Simulation summary

With DFT-PBE, we obtain for InB2Sb3 (Imm2, #44) a density of states within about 0.2 eV of the Fermi level of 0.107 states/eV per atom.
Calculations on VSnO4 (Cmmm, #65) with LAK yield a density of states within about 0.4 eV of the Fermi level of 0.046 states/eV per atom, a spin polarisation near the Fermi level of 100 % and a largest spin moment on one atom of 1.019 μB.
With DFT-r2SCAN, we obtain for a (100)-oriented surface of YNi2Si2 (I4/mmm, #139) (film thickness 4.0 Å) (remark: doubtful: it includes the strain energy of another functional's geometry) a surface energy of 1.9 J/m².
With DFT-PBEsol, we obtain for a two-dimensional (2D) nanosheet of ordered W0.5Mo0.5SSe (Cm, #8) (2-layer slab) (remark: doubtful) an electron affinity of 4.0 eV.
Calculations on the point defect P_Se (6-fold site) in ordered Sb2Se1.5Te1.5 (P-1, #2) (1 out of 9) with r2SCAN+rVV10 (remark: doubtful: it includes the strain energy of another functional's geometry) yield a substitution energy of 1.2 eV.
Calculations on a (100)-oriented surface of Ba2Ca5 (C2/m, #12) (film thickness 13.1 Å) with DFT-PBEsol yield a surface energy of 0.5 J/m².
With DFT-PBEsol, we obtain for a (010)-oriented surface of ordered Sr0.5Ca0.5H2 (Pmc21, #26) (film thickness 13.9 Å) an ionization potential of 3.9 eV.
Calculations on a thin (100)-oriented layer of CsNa2BO3 (around 9 Å in thickness) with PBE0@PBE yield a computed band gap of 4.1 eV.
With DFT (LDA), we obtain for ordered In0.5Al0.5Se (Cm, #8) (remark: doubtful: it includes the strain energy of another functional's geometry) an energy of formation of -0.5 eV per atom.
Calculations on a (11-20)-oriented surface of ordered In0.2Ga0.8As (R3m, #160) (film thickness 8.1 Å) with HSEsol yield an ionization potential of 5.4 eV.
Calculations on Al2B2P3N (P3m1, #156) with DFT-r2SCAN (remark: doubtful: it includes the strain energy of another functional's geometry) yield an energy of mixing from AlBN2 and AlBP2 in the P3m1 structure of -10.36 meV/atom.
With SevenNet-l3i5 (machine-learned potential), we obtain for a neutral O interstitial in NaMgF3 (Pnma) (40-atom cell, from the pure elements) a defect formation energy of 3.5 eV.
With DFT-PBEsol, we obtain for the (110) surface of rock-salt InN (Fm-3m) (11.5 Å film) a surface energy of 1.7 J/m².
Calculations on the neutral point defect Va_Al in luzonite-type Al0.25Ga0.75As (64-atom host supercell, chemical potentials taken from the elemental phases) with PET-OMat-S (machine-learned potential) yield a defect formation energy of 3.1 eV.
Calculations on a (100)-oriented surface of ZrGeO4 (C2/m, #12) (film thickness 11.2 Å) with DFT-PBEsol yield a surface energy of 0.6 J/m².
With optB88-vdW, we obtain for a (100)-oriented surface of GeSi2 (C2/m, #12) (H-passivated thin film, t = 17.5 Å) a computed band gap of 0.9 eV.
With DFT-PBE, we obtain for the neutral point defect Va_S in ordered ZnS0.5Se0.5 (P-4m2, #115) (calculated in a cell of 32 atoms) a computed widest gap near the Fermi level of 1.773 eV and a computed gap between filled and empty levels of 1.773 eV.
Calculations on W3Mn (R-3m) with DFT (LDA) yield a lattice constant a of 8.626 Å, a lattice constant c of 2.667 Å, a density of 17.58 g/cm³, a mean distance to the nearest neighbour of 2.644 Å and a shortest distance between two atoms of 2.644 Å.
With DFT-PBEsol, we obtain for Ga3As2PO12 (C2) a density of 3.958 g/cm³, a mean distance to the nearest neighbour of 1.681 Å, a lattice constant a of 8.554 Å, a lattice constant b of 5.024 Å, a lattice constant c of 11.36 Å and a β of the conventional cell of 90.05 °.
With MACE-MPA-0 (machine-learned potential), we obtain for a (0001)-oriented surface of GaAlO3 (R-3, #148) (film thickness 13.4 Å) a surface energy of 1.0 J/m².
Calculations on B3 AlSb with DFT-r2SCAN yield a computed smallest direct gap of 2.328 eV. In the lab, it shows a smallest direct gap of 2.3 eV (zincblende, 295 K, critical point E0, electroreflectance).
Calculations on Cd4Te3S (P-43m) with DFT-HSE06 yield a computed band gap of 1.5 eV.
With DFT-PBEsol, we obtain for the point defect Zr_Hf in ordered Hf0.5Ti0.5N (P4/mmm, #123) (1 out of 8) a lattice constant a of 3.097 Å, a lattice constant c of 4.370 Å, a mean distance from the doped site to its 6 nearest neighbours of 2.211 Å and a change in volume per atom of 0.321 %.
Calculations on a (11-20)-oriented surface of TiSiC2 (P63mc, #186) (film thickness 8.1 Å) with SevenNet-0 (machine-learned potential) yield a surface energy of 2.3 J/m².
With r2SCAN+rVV10, we obtain for the point defect Ru_Co in TiNbCo4 (F-43m, #216) (1 out of 16) (remark: doubtful) a net spin moment of the cell of 20.22 μB.
With r2SCANh+D4, we obtain for the (010) surface of Ag2O3 (Fdd2) (12.9 Å film) (remark: doubtful: the step to a band edge, which was taken from another method's bands, may not hold here) an ionization potential of 7.4 eV.
With rSCAN, we obtain for a (111)-oriented surface of beta-PbF2 (film thickness 13.8 Å) an ionization potential of 7.0 eV.
With DFT-PBE, we obtain for a (100)-oriented surface of rutile-type WO2 (film thickness 7.5 Å) a mean distance to the nearest neighbour of 1.948 Å, a distance between the film's outermost nuclei of 7.595 Å and a shortest distance between two atoms of 1.897 Å.
Calculations on CdSn2CuO4 (P4mm) with DFT (LDA) yield a volume of 14 Å³ per atom.
With DFT-PBEsol, we obtain for the (11-20) surface of RuRh (R-3m) (4.0 Å film) a surface energy of 3.0 J/m².
Calculations on a (11-20)-oriented surface of NbSiC2 (P63mc, #186) (film thickness 8.0 Å) with DFT-PBEsol yield a work function of 3.9 eV.
With DFT-r2SCAN, we obtain for LaYTaNbO8 (C2, #5) a lattice constant a of 7.163 Å, a lattice constant b of 11.22 Å, a lattice constant c of 5.137 Å, a density of 6.665 g/cm³, a mean distance to the nearest neighbour of 1.970 Å and a mean distance from La to its 8 nearest neighbours of 2.477 Å.